Simulation summary

Calculations on MgNi₂In [Fm3̄m] (at the lattice parameters of MgAg₂In) with DFT (PBE) yield a density of states at the Fermi level of 0.805 states/eV per atom and a mean Fermi velocity of 4.911 10⁵ m/s.
With DFT (r2SCAN), we obtain for WMoO6 [P4mm] (remark: doubtful: it includes the strain energy of another functional's geometry) a formation energy of -2.2 eV per atom.
Calculations on Ni₃Cu [P6̄m2] with BLYP yield a magnetic moment of 0.4 μB per atom.
Calculations on Zr2Ti2NbN5 [C2/m] with SCAN yield a calculated band gap of 0.0 eV.
With DFT (PBE), we obtain for CoPtNi₂ [C2/m] a formation energy of 0.0 eV per atom.
With DFT (r2SCAN), we obtain for BaSrHf₂O₆ [P4/mmm] (+2% [110] uniaxial strain, lateral dimensions fixed) an electron effective mass of 0.49 electron masses.
With rev-vdW-DF2, we obtain for Ge₂InSbTe₅ [P3̄m1] ((0001) biaxial strain, ε = +0.8%) a lattice constant a of 4.267 Å, a lattice constant c of 34.32 Å, a density of 6.260 g/cm³, a mean distance to the nearest neighbour of 2.939 Å, a shortest distance from In to its first shell of neighbours of 2.944 Å and a longest distance from In to its first shell of neighbours of 3.116 Å. When unstrained Ge2InSbTe5 (trigonal, P-3m1) is measured, the density is 6.4356 g/cm³ (X-ray density from lattice parameters).
Calculations on Cu2NiS3 [P-6m2] with DFT (PBE) yield a magnetic moment of 0.1 μB per atom.
With SevenNet-l3i5 (machine-learned potential), we obtain for Sn₃GeO₈ [Pmmm] an energy relative to the Pmm2 order of 12.50 meV/atom.
With rigid-ion Morse (force field), we obtain for α-quartz GeO₂ ((101̄0) biaxial strain, ε = -1%) an energy relative to the unstrained cell of 0.344 meV/atom and a mean in-plane stress, positive in tension of -0.339 GPa.
Calculations on V₂IrNiSi₂ [R3m] with SCAN yield a density of states within about 0.2 eV of the Fermi level of 0.652 states/eV per atom.
Calculations on Mn₂Fe₃Co₇ [Fmmm] with DFT (PBEsol) (remark: doubtful) yield a volume of 10 Å³ per atom.
Calculations on Ta2Ru2NiCo3 [C2/m] with DFT (PBEsol) yield a density of states within about 0.2 eV of the Fermi level of 1.035 states/eV per atom.
Calculations on Nb₃Fe₂₀B₆ [Fm3̄m] with DFT (PBE) yield a volume of 11 Å³ per atom.
With DFT (PBE), we obtain for ScBi₂AlO₆ [P6̄m2] a lowest optical phonon at the zone centre (negative if imaginary) of 44.65 cm⁻¹.
With SevenNet-0+D3(BJ) (machine-learned potential), we obtain for Ba₂BiTaO₆ [R3̄] ((0001) biaxial strain, ε = +1.6%) (remark: without LO-TO splitting) a highest zone-center phonon of 737 cm⁻¹.